We ran r2SCAN meta-GGA on a neutral O vacancy (site 2 of 3) in CaCoS2O8 (C2/m) (36-atom cell) and found that its mean outward shift of the defect site's first shell of neighbours is -0.164 Å and its largest shift of a host atom is 0.297 Å.

We ran r2SCAN meta-GGA on neutral V_Te (site 2 of 2) in rhombohedral La8GeTe4S3 (R-3m, No. 166) (32 atoms/cell) and found that its mean outward shift of the defect site's first shell of neighbours is -0.022 Å and its largest shift of a host atom is 0.060 Å.

When a neutral Si vacancy in Sn2GeSiO8 (P2/m) (48-atom cell) is calculated with DFT (PBEsol), the mean outward shift of the defect site's first shell of neighbours is 0.259 Å and the largest shift of a host atom is 0.445 Å.

When neutral V_Si (site 2 of 5) in monoclinic WTi7Si5Ge3 (Pm, No. 6) (32 atoms/cell) is calculated with DFT (PBEsol), the mean outward shift of the defect site's first shell of neighbours is -0.024 Å and the largest shift of a host atom is 0.298 Å.

When neutral Nb_Sb in monoclinic Nb5GaSb2 (C2/c, No. 15) (32 atoms/cell) is calculated with r2SCAN meta-GGA, the mean outward shift of the defect site's first shell of neighbours is -0.023 Å and the largest shift of a host atom is 0.128 Å.

When neutral Nb_Fe in tetragonal Nb2FePtSn2 (I-42d, No. 122) (24 atoms/cell) is calculated with r2SCAN meta-GGA, the mean outward shift of the defect site's first shell of neighbours is 0.106 Å and the largest shift of a host atom is 0.135 Å.

We ran DFT (PBEsol) on neutral Co_Ru in tetragonal RuCo2Cu (P4/mmm, No. 123) (32 atoms/cell) and found that its mean outward shift of the defect site's first shell of neighbours is -0.035 Å and its largest shift of a host atom is 0.040 Å.

When neutral La_Au in orthorhombic LaAuOS (Cmme, No. 67) (32 atoms/cell) is calculated with r2SCAN meta-GGA, the mean outward shift of the defect site's first shell of neighbours is 0.125 Å and the largest shift of a host atom is 1.409 Å.

We ran r2SCAN meta-GGA on a neutral Te vacancy (site 3 of 7) in Cd2Hg3Zn2Te7 (Cm) (42-atom cell) and found that its mean outward shift of the defect site's first shell of neighbours is 0.098 Å and its largest shift of a host atom is 1.903 Å.

When neutral Pt_Al in tetragonal PtAlO4 (I4_1md, No. 109) (24 atoms/cell) is calculated with r2SCAN meta-GGA, the mean outward shift of the defect site's first shell of neighbours is 0.052 Å and the largest shift of a host atom is 0.067 Å.

We ran r2SCAN meta-GGA on neutral V_Cs in hexagonal CsMgBr3 (P6_3/mmc, No. 194) (30 atoms/cell) and found that its mean outward shift of the defect site's first shell of neighbours is 0.027 Å and its largest shift of a host atom is 0.037 Å.

When neutral Fe_Ni in tetragonal MoFeRhNi (I-4m2, No. 119) (36 atoms/cell) is calculated with r2SCAN meta-GGA (remark: doubtful), the mean outward shift of the defect site's first shell of neighbours is 0.008 Å and the largest shift of a host atom is 0.013 Å.

We ran r2SCAN meta-GGA on a neutral C vacancy (next to 5 Hf and 1 Zr) in Hf3Zr2C2N3 (I4mm) (50-atom cell) and found that its mean outward shift of the defect site's first shell of neighbours is 0.068 Å and its largest shift of a host atom is 0.072 Å.

We ran r2SCAN meta-GGA on neutral V_Ti in tetragonal Ti2NbZn (P4/mmm, No. 123) (32 atoms/cell) and found that its mean outward shift of the defect site's first shell of neighbours is -0.033 Å and its largest shift of a host atom is 0.122 Å.

We ran r2SCAN meta-GGA on neutral V_As (site 2 of 3) in monoclinic Ga2AlAs3 (Cc, No. 9) (48 atoms/cell) and found that its mean outward shift of the defect site's first shell of neighbours is -0.190 Å and its largest shift of a host atom is 0.562 Å.

We ran r2SCAN meta-GGA on neutral V_Sn in tetragonal Li2MnSnSe4 (I-4, No. 82) (32 atoms/cell) and found that its mean outward shift of the defect site's first shell of neighbours is -0.413 Å and its largest shift of a host atom is 0.655 Å.